## monoclinic Lu2Mo2C3 (C2/m, No. 12)
r2SCAN results
elastic constant (C44): 89.0 GPa
elastic constant (C55): 81.9 GPa
elastic constant (C66): 95.4 GPa
elastic constant (C15): -34.5 GPa
elastic constant (C25): 0.5 GPa
elastic constant (C35): -3.8 GPa

## NbPd2Zn3 (P4/mmm)
r2SCAN results
elastic constant (C11): 235 GPa
elastic constant (C12): 106 GPa
elastic constant (C13): 145 GPa
elastic constant (C33): 173 GPa
elastic constant (C44): 101 GPa
elastic constant (C66): 53.5 GPa

## tetragonal Hf4GeSi (P4/mcc, No. 124)
r2SCAN results
elastic constant (C11): 267 GPa
elastic constant (C12): 86.0 GPa
elastic constant (C13): 79.2 GPa
elastic constant (C33): 277 GPa
elastic constant (C44): 123 GPa
elastic constant (C66): 91.7 GPa

## Pd3Pt4In2 (C2/m)
r2SCAN results
elastic constant (C46): 7.4 GPa

## monoclinic C4H6CuN6Na2O4 (P2/c, No. 13)
r2SCAN+rVV10 results
elastic constant (C46): -0.7 GPa

## orthorhombic Ni5Rh2Zn (Fmmm, No. 69)
r2SCAN results
elastic constant (C11): 353 GPa
elastic constant (C12): 170 GPa
elastic constant (C13): 103 GPa
elastic constant (C22): 284 GPa
elastic constant (C23): 165 GPa
elastic constant (C33): 380 GPa

## orthorhombic Ho3Pd2Ga9 (Immm, No. 71)
r2SCAN results
elastic constant (C11): 174 GPa
elastic constant (C12): 79.4 GPa
elastic constant (C13): 59.8 GPa
elastic constant (C22): 117 GPa
elastic constant (C23): 84.0 GPa
elastic constant (C33): 174 GPa

## monoclinic HfZrTiNi4As4 (Pm, No. 6)
r2SCAN results
elastic constant (C46): -3.1 GPa

## triclinic ZnMn2CrO6 (P1, No. 1)
r2SCAN+U results
elastic constant (C45): -11.3 GPa
elastic constant (C46): -15.3 GPa
elastic constant (C56): -15.4 GPa

## BaAl2SnS6 (C2/c)
r2SCAN+rVV10 results
elastic constant (C11): 86.6 GPa
elastic constant (C12): 37.1 GPa
elastic constant (C13): 38.6 GPa
elastic constant (C22): 86.7 GPa
elastic constant (C23): 40.2 GPa
elastic constant (C33): 92.5 GPa

## monoclinic Sr3CaN2 (C2/m, No. 12)
r2SCAN+rVV10 results
elastic constant (C11): 33.7 GPa
elastic constant (C12): 12.6 GPa
elastic constant (C13): 30.7 GPa
elastic constant (C22): 81.9 GPa
elastic constant (C23): 16.5 GPa
elastic constant (C33): 44.5 GPa

## monoclinic Sc2FeC2 (C2/m, No. 12)
r2SCAN results
elastic constant (C44): 41.1 GPa
elastic constant (C55): 78.6 GPa
elastic constant (C66): 66.7 GPa
elastic constant (C15): 11.1 GPa
elastic constant (C25): -12.8 GPa
elastic constant (C35): 18.9 GPa

## tetragonal Sr2Pt4Ga3Sn (P-4m2, No. 115)
r2SCAN results
elastic constant (C11): 143 GPa
elastic constant (C12): 66.9 GPa
elastic constant (C13): 94.6 GPa
elastic constant (C33): 141 GPa
elastic constant (C44): 31.0 GPa
elastic constant (C66): 3.5 GPa

## monoclinic VO3 (C2/m, No. 12)
r2SCAN+rVV10 results
elastic constant (C11): 157 GPa
elastic constant (C12): 83.4 GPa
elastic constant (C13): 9.2 GPa
elastic constant (C22): 205 GPa
elastic constant (C23): 12.3 GPa
elastic constant (C33): 12.8 GPa

## monoclinic NaZn(BH4)3 (P2_1/c, No. 14)
r2SCAN results
elastic constant (C11): 17.9 GPa
elastic constant (C12): 6.2 GPa
elastic constant (C13): 7.7 GPa
elastic constant (C22): 18.3 GPa
elastic constant (C23): 4.7 GPa
elastic constant (C33): 23.3 GPa

## orthorhombic SrRhAg (Imma, No. 74)
r2SCAN results
elastic constant (C44): 41.7 GPa
elastic constant (C55): 41.0 GPa
elastic constant (C66): 26.6 GPa